Simulation summary

La2Pb2S3OCl2 (Pm) / r²SCAN / electron effective mass: 0.45 m_0
In2Al3As5 (Imm2) / GGA-PBEsol / electron effective mass: 0.07 m_0